Crystal & System & Functional & Remark & Molybdenum–hydrogen bond length [Å] & Length of the shortest molybdenum–molybdenum bond [Å] & Length of the longest molybdenum–molybdenum bond [Å] \\
\hline
bare (110)-oriented molybdenum surface & surface Mo atom (bonded to H and 10 Mo; level with the adsorbate-free surface's top heavy atom; one of 3 alike) beside the adsorbed product of the step NH2* → NH* + H* (earlier: NH2 is adsorbed alone), adsorbed at a surface density of 0.89 × 10¹⁴ per cm² & r2SCAN+rVV10 & the product may have lower forms & 2.04 & 2.67 & 3.14 \\